Simulation summary

[SCAN+rVV10] In3Al2N4As (R3m), (11-20) surface, 5.3 Å film: electron affinity = 4.63 eV
[DFT (PBEsol)] SnSi₃C₂Ge₂ (Fmm2, No. 42), (110) facet, 4.9 Å film: electron affinity = 4.05 eV
[DFT (PBEsol)] BeZn₂Se₂Te (P3m1, No. 156), (11-20) facet, 4.0 Å film: electron affinity = 3.09 eV
[r2SCAN meta-GGA] InSiTe₃, 2D slab: electron affinity = 4.39 eV
[HISS] CsVCl6 (F-43m), (110) surface, 10.6 Å film: electron affinity = 6.01 eV
[r2SCAN meta-GGA] RbCu₂I₃ (Pnma, No. 62), (001) facet, 16.6 Å film: electron affinity = 2.76 eV
[DFT-LDA] Rb₂NaRhF₆ (Fm-3m, No. 225), (110) facet, 12.0 Å film: electron affinity = 3.59 eV
[r2SCAN+rVV10] YLuS3 (Cmcm), (110) surface, 3.6 Å film: electron affinity = 4.45 eV
[DFT (PBEsol)] AlN (P4₂/mnm, No. 136), (110) facet, 13.1 Å film: electron affinity = 3.42 eV [experiment: AlN (wurtzite, P63mc): electron affinity = 1.9 eV (298 K)]
[DFT (PBEsol)] AcBr₂I (Cmcm, No. 63), (001) facet, 9.5 Å film: electron affinity = 3.32 eV
[DFT (PBEsol)] Hg₂ZnSTe₂ (P3m1, No. 156), (11-20) facet, 8.7 Å film: electron affinity = 4.33 eV
[TASK] NaGaAs (C2/m, No. 12), (001) facet, 21.3 Å film: electron affinity = 1.18 eV
[HSEsol] Pb2Sn4S3Se3 (P2/m), (110) surface, 3.6 Å film: electron affinity = 3.96 eV
[r2SCAN+D3(BJ)] SiTe (C2), sheet, 1 layer: electron affinity = 3.63 eV
[r2SCAN meta-GGA] ScCuO2, (11-20) film, about 10 Å thick, with Y for the outermost Sc: electron affinity = 1.20 eV
[HSEsol] SrSn₂Se₃ (P-3m1, No. 164), (10-10) facet, 11.1 Å film: electron affinity = 4.19 eV